[r2SCAN molecular dynamics] (0001)-oriented graphite, one impact of a neutral 30 eV Ar atom, incidence: normal, impact parameters: 0.70 Å and 0.72 Å (two first-layer C atoms), slab temperature: 0 K, depth origin: topmost host atom, positive downward (remark: one trajectory, not a mean): slab KE at t = 71 fs = 9.08 eV, slab KE at t = 96.4 fs = 13.50 eV, slab KE at t = 118 fs = 13.15 eV, slab KE at t = 137.3 fs = 15.63 eV, slab KE at t = 156.9 fs = 14.80 eV, slab KE at t = 198.5 fs = 10.43 eV
[r2SCAN molecular dynamics] Cl-terminated Si(100)-(2×1) (one Cl per dimer atom), one impact of a neutral 35 eV Ar atom, incident along the normal, aimed at a point 0.1 Å from the highest Si atom, on a line that passes 0.75 Å from Cl 1.9 Å above the top and 0.10 Å from Si at the top, slab at 0 K, depths below the host's highest atom, negative above it (remark: one trajectory, not a mean): slab KE at t = 311 fs = 8.86 eV, slab KE at t = 521 fs = 6.80 eV
[r2SCAN molecular dynamics] bare Pt(111) slab, one impact of a neutral 4 eV Xe atom, incidence angle 45° from the surface normal, impact parameters 1.09 and 1.00 Å to two top-layer Pt atoms, slab at 0 K, depth measured from the topmost host atom, positive inward (remark: one trajectory, not a mean): slab KE at t = 148.6 fs = 0.39 eV, slab KE at t = 178.6 fs = 0.99 eV, slab KE at t = 214.6 fs = 0.58 eV, slab KE at t = 250.6 fs = 0.58 eV, slab KE at t = 322.6 fs = 0.80 eV, slab KE at t = 358.6 fs = 0.89 eV
[r2SCAN molecular dynamics] bare W(100) slab, one impact of a neutral 25 eV He atom, perpendicular impact on a slab at 0 K, lateral offsets of 0.70 Å from an uppermost W and 1.57 Å from W lying 1.5 Å below the top, depth positive below the highest host atom (remark: one trajectory, not a mean): slab KE at t = 82.6 fs = 0.62 eV